alpha-Al2O3 (space group No. 167), complex of a hafnium atom occupying an aluminum lattice site and a hydrogen interstitial, net spin 1 μB at charge +1 and 0 μB at charge 0; HSE06 + one-dimensional multiphonon theory (remark: one charge is never the lowest (negative U); such values missed their lab check badly, and real capture can be far faster); hole trapping cross-section at 300 K, direct multiphonon mechanism, trap charge 0 before capture 8e-18 cm²; hole trapping cross-section at 150 K, direct multiphonon mechanism, trap charge 0 before capture 5.3e-18 cm²; hole trapping cross-section at 450 K, direct multiphonon mechanism, trap charge 0 before capture 1.7e-17 cm²; nonradiative hole capture coefficient at 300 K, direct multiphonon emission, for a centre initially in charge state 0 6.4e-11 cm³/s; apparent activation energy Eσ for hole capture at charge 0, from the cross-section near 300 K 0.04 eV